First-principles data

Crystal, Space group, System, Theory, Remark, Result
V₅In, Cmmm, on the lattice of V5Al, DFT-PBEsol, -, e-ph coupling constant 0.461; electronic mean free path at T = 300 K 3.367 nm
RbCdSbBr₃Cl₃, P1, -, DFT-PBEsol, -, calculated VBM–CBM gap 3.12 eV
Fr₂MoOI₅, I4mm, -1.5% uniaxial strain along [110], DFT-PBEsol, not the ground state, largest atomic spin magnetic moment 0.415 μB; energy relative to the unstrained structure 0.280 meV atom⁻¹; σ_uniaxial (tensile > 0) -0.149 GPa
CdInSbSe, R3m, -, PET-OMAD-S (machine-learned potential), without LO-TO splitting, highest phonon wavenumber at q = 0 (without LO–TO splitting) 187 cm-1
TiMoCu, P4/nmm, +0.75% biaxial strain in the (100) plane, DFT-PBEsol, -, electronic DOS in a window of about ±0.2 eV centered on the Fermi energy 0.531 states/eV per atom; intraband plasma frequency ωp (isotropic average) 4.603 eV; orientationally averaged ρλ figure of merit 11.16 10⁻¹⁶ Ω m²; energy relative to the unstrained structure 1.643 meV atom⁻¹; mean biaxial stress (tension positive) 2.404 GPa
B3N2P, I-4m2, -, DFT-PBEsol, -, G_VRH 252.5 GPa; VRH Young's modulus 579.5 GPa; elastic stiffness coefficient c11 611.8 GPa; elastic stiffness coefficient c12 51.89 GPa; elastic stiffness coefficient c13 143.2 GPa
Cd₃MgS₂Se₂, R3m, -, r2SCAN+D3(BJ)-ATM, -, effective mass of electrons 0.16 m0
Ru₂NiPtO₈, Immm, -, PET-OMat-S (machine-learned potential), -, softest optical mode frequency at q = 0 (negative if unstable) 166.4 cm-1